First-principles data

Compound; Space group; Theory; Mean interband ε2 from 800 to 2500 nm
Sc3RuB7; Cmcm; DFT-r2SCAN; 24